Computed values

We ran r²SCAN+U on Ba2MnIrO6 [P-3m1] and found that its total magnetic moment per atom is 0.00 Bohr magnetons per atom.
When La2AlCrO6 [Fm-3m] is calculated with DFT (r2SCAN), the total magnetic moment per atom is 0.00 Bohr magnetons per atom.
When monoclinic NaOH [P2_1/m] is calculated with DFT (r2SCAN), the total magnetic moment per atom is 0.00 Bohr magnetons per atom.
When GdNiC2 [Amm2] is calculated with DFT (r2SCAN), the total magnetic moment per atom is 0.00 Bohr magnetons per atom.
We ran r²SCAN+rVV10 on CsRbCl2 [Pmma] and found that its total magnetic moment per atom is 0.00 Bohr magnetons per atom.
When LaPtAu [P4/nmm] is calculated with r²SCAN+rVV10, the total magnetic moment per atom is 0.00 Bohr magnetons per atom.
We ran hybrid DFT (HSE06) on LiCuO2 [R-3m] and found that its total magnetic moment per atom is 0.00 Bohr magnetons per atom.
When Mn3FeS4 [I-42m] is calculated with DFT (r2SCAN), the total magnetic moment per atom is 0.12 Bohr magnetons per atom.
When KHgVO4 [Cmcm] is calculated with DFT (r2SCAN), the total magnetic moment per atom is 0.00 Bohr magnetons per atom.
When RbTlS [P4/nmm] is calculated with r²SCAN+rVV10, the total magnetic moment per atom is 0.00 Bohr magnetons per atom.
We ran r²SCAN0 on K3BF6 [Fm-3m] and found that its total magnetic moment per atom is 0.00 Bohr magnetons per atom.
We ran r²SCANh on monoclinic NiP2 [C2/c] and found that its total magnetic moment per atom is 0.00 Bohr magnetons per atom.
When Ba2CrSbO6 [R3m] is calculated with DFT (r2SCAN), the total magnetic moment per atom is 0.00 Bohr magnetons per atom.
We ran r²SCAN+U on Cr2TiO4 [Fd-3m] and found that its total magnetic moment per atom is 1.14 Bohr magnetons per atom.
When K2NiCoCl6 [P4/mmm] is calculated with r²SCAN+U+rVV10, the total magnetic moment per atom is 0.00 Bohr magnetons per atom.
We ran DFT (PBE) on CaLaCrO4 [Aem2] and found that its total magnetic moment per atom is 0.00 Bohr magnetons per atom.
When Zr4GeSb7 [Pm] is calculated with DFT (r2SCAN), the total magnetic moment per atom is 0.00 Bohr magnetons per atom.
We ran DFT (r2SCAN) on NaAlSiS4 [I-4] and found that its total magnetic moment per atom is 0.00 Bohr magnetons per atom.
When Nb6SiB3 [Amm2] is calculated with DFT (PBE), the total magnetic moment per atom is 0.00 Bohr magnetons per atom.
We ran hybrid DFT (HSE06) on Zn3Hf4O9F4 [R3] and found that its total magnetic moment per atom is 0.00 Bohr magnetons per atom.
We ran DFT (r2SCAN) on YPd2As2 [I4/mmm] and found that its total magnetic moment per atom is 0.00 Bohr magnetons per atom.
When Li2BeB2O5 [C222_1] is calculated with DFT (r2SCAN), the total magnetic moment per atom is 0.00 Bohr magnetons per atom.
We ran DFT (PBE) on seifertite (SiO2) [Pbcn] and found that its total magnetic moment per atom is 0.00 Bohr magnetons per atom.
When CsK2RhF6 [F-43m] is calculated with DFT (r2SCAN), the total magnetic moment per atom is 0.00 Bohr magnetons per atom.